Calculated properties

formula	system	method	remark	result
SiH(NMe2)3 adsorbed on bare Ti(0001)	molecularly adsorbed at 0.84 per nm²	vdW-DF2	at best metastable, as a reacted form is lower in r2SCAN+rVV10	shortest bond from adsorbate N to surface Ti 2.41 Å
atomic N adsorbed on bare C54-TiSi2(001)	surface concentration 0.64E14 cm-2	r²SCAN+rVV10	the thin slab distorts; the surface is metastable, as it has a lower form	shortest bond from adsorbate N to surface Ti 2.28 Å; shortest bond from adsorbate N to surface Si 1.75 Å
1,2,4-triazole adsorbed on hydroxylated anatase TiO2(001), with 4.7 terminal OH per nm²	molecularly adsorbed at 0.78 per nm²	r²SCAN+rVV10	the real surface's reconstruction is left out	shortest bond from adsorbate N to surface Ti 2.22 Å; N-H(ads)···O hydrogen bond length (shortest, H···O) 1.80 Å; largest adsorption-induced change in N-H bond length 0.024 Å; largest adsorption-induced change in C-N bond length -0.018 Å; largest change in nitrogen-nitrogen bond length on adsorption 0.003 Å
Al(NMe2)3 adsorbed on bare TiN(100)	molecularly adsorbed at 0.86 per nm²	r²SCAN+rVV10	-	shortest bond from adsorbate N to surface Ti 2.28 Å; shortest bond from adsorbate Al to surface N 1.92 Å; largest adsorption-induced change in Al-N bond length 0.132 Å; largest adsorption-induced change in C-N bond length 0.021 Å